Simulation summary

| crystal | symmetry | case | theory | remark | surface energy [J/m²] |
|---|---|---|---|---|---|
| Ta4Ir5As5 | No. 82 | (211) surface plane | PBEsol | may be polar | 1.99 |
| Zr3O | No. 182 | (20-21) surface plane | r2SCAN | - | 1.96 |